Computed values

compound & functional & Hirshfeld charge q(Al) in the first product [e] & length of the new chlorine–hydrogen bond in the second reaction product [Å] & Mayer bond order between the newly bonded Cl and H atoms in the second product & Hirshfeld partial charge q(Cl) in the second product [e] \\
\hline
the gas-phase abstraction Al(CH3CH(CH3)O)(CH3)2 + Cl → Al(CH3CH(CH3)O)(CH2)(CH3) + HCl & ωB97X-D3(BJ) & 0.58 & 1.28 & 0.99 & -0.13 \\